Simulation summary

1. GaAlN2 in P3m1, (11-20) surface, 9.4 Å film: HSE06@PBE electron affinity 3.1 eV
2. rutile GeO2 in P42/mnm, (001) surface, 7.2 Å film: HSE06@PBE electron affinity 6.0 eV
3. BPC2 in P2221, (110) surface, 5.7 Å film: HSE06@PBE electron affinity 4.2 eV
4. (001) rock-salt PbSe surface, 15.4 Å thick film: SCAN electron affinity 3.7 eV [measured: PbSe (Fm-3m): electron affinity = 4.2 eV]
5. BiSbSe3, neutral Se vacancy (next to 2 Bi and 1 Sb) in a sheet, 20-atom cell: DFT-LDA electron affinity 5.0 eV
6. (11-20) ZnCdTe2 surface in R3m, 4.4 Å thick film: DFT-LDA electron affinity 3.3 eV
7. (100) Ga2LiNaTe4 surface in I-4, 16.9 Å thick film: GGA-PBEsol electron affinity 3.9 eV
8. (10-10) K2Sb2HfS6 surface in P-3, 17.6 Å thick film: GGA-PBE electron affinity 2.4 eV
9. (001) rutile-type SiO2 surface, 5.4 Å thick film: RPBE electron affinity 3.6 eV [measured: SiO2 (phase not stated): electron affinity = 0.9 eV]
10. (010) Zn2SSe surface in Cm, 9.7 Å thick film: GGA-PBEsol electron affinity 3.8 eV
11. NaMoSO in R3m, (11-20) surface, 6.1 Å film: GGA-PBEsol electron affinity 3.1 eV
12. GeSnO4 in Cmmm, (010) surface, 9.8 Å film: GGA-PBEsol electron affinity 6.3 eV